## Fr2YbAgBr6 (Fm-3m)
r2SCAN+rVV10 results
V/N: 34.3 Å3/atom

## Li₃NdPm₂Te₆ (C2/m)
r2SCAN+rVV10 results
V/N: 29.9 Å3/atom

## AgSb₂Te₄ (R-3m)
r2SCAN+rVV10 results
V/N: 29.9 Å3/atom

## Mo2Ga3Al4 (C2/m)
r²SCAN results
V/N: 15.1 Å3/atom